Simulation summary

Formula; Symmetry; Case; Method; Strain normal to the (0001) plane [%]
Ge5Si3; R3m; -1.5% biaxial strain in the (0001) plane; DFT-HSE06; 0.556
MoN4Ti2Zr; R3m; -1.5% biaxial strain in the (0001) plane; DFT-r2SCAN; 1.472
CdCu7O8; P3m1; -0.5% biaxial strain in the (0001) plane; DFT-r2SCAN; 0.512
YNi2Ga; P63/mmc; -1.5% biaxial strain in the (0001) plane; DFT-r2SCAN; 1.311
Al2GeMgO6; P-3m1; -1.6% biaxial strain in the (0001) plane; HSE06+D3; 1.297
Ga; R-3m; -2.25% biaxial strain in the (0001) plane; DFT-r2SCAN; 1.081
ScSe3Si; R-3; +4.5% biaxial strain in the (0001) plane; HSE06+D3; -2.505
IrSb2Zr6; P-62m; +2.4% biaxial strain in the (0001) plane; DFT-r2SCAN; -1.853